First-principles data

| compound | symmetry | case | functional | remark | top zone-centre optical mode [cm⁻¹] |
|---|---|---|---|---|---|
| 211 MAX phase Ta2AlC | - | -2% biaxial strain in the (11-20) plane | GGA-PBEsol | without LO-TO splitting | 717 |
| Ge1 N4 Sc2 Zn1 | I-4, No. 82 | +1.6% biaxial strain in the (110) plane | GGA-PBEsol | without LO-TO splitting | 671 |
| Ge1 Hf1 O8 Si2 | Immm, No. 71 | - | PET-OMat-S (machine-learned potential) | without LO-TO splitting | 891 |
| Ge1 Mg2 Se4 | Fd-3m, No. 227 | at 4.5 GPa | BLYP | without LO-TO splitting | 304 |